Calculated properties

Br4HfI2Ru (space group C2/m)
functional: r2SCAN+D3(BJ)
remark: doubtful: the cell and its end members may not have kept one structure
excess enthalpy over a mechanical mixture of P-31m HfRuI6 and P-31m HfRuBr6: 3.076 meV/atom